When Ge2Fe2O5 (space group P-3m1) is calculated with rev-vdW-DF2, the volume is 12.1 Å³/atom.